[r2SCAN+rVV10] SO2 adsorbed on Ru(0001), with a quarter layer of O in hcp hollows (2×2), coverage 0.99 per nm², intact: shortest S-Ru bond length between adsorbate and surface = 2.27 angstrom, shortest O-Ru bond length between adsorbate and surface = 2.14 angstrom, maximum adsorption-induced S–O bond length change = 0.098 angstrom